Within r2SCAN+rVV10, the CdMgPbO₄(001) surface (P4₁22) is found to have an E_vac − E_VBM (semilocal DFT) of 6.26 eV and a semi-local DFT electron affinity (EA) of 5.05 eV.

Within DFT-r2SCAN, Cs₂Ba₂C₃O₉ (I2₁3) is found to have a bulk modulus of 41 GPa.

Within DFT-r2SCAN, CuPdSr (Imma) is found to have a formation energy per atom of -0.4 eV per atom.

Within r2SCAN+U, Ti₂In₃FeO₁₀ (P2₁) is found to have a net magnetization of 0.0 Bohr magnetons per atom.